Compound  Space group  System  Functional  Density of states within about 0.4 eV of the Fermi level [states/eV per atom]
cubic zirconium mononitride  -  -  rSCAN  0.305
Ge1 Si1 Sn1  P3m1  -  WC  0.088
Al5 Co2 Ni3  Cmmm  neutral Ni on the Al site (Ni_Al) (next to 6 Co and 2 Ni), simulation box of 40 atoms  PBEsol  0.561
MoN (molybdenum mononitride)  P31c  C atom occupying a N lattice site (C_N) (site 2 of 2), 1 out of 16  PBE  0.425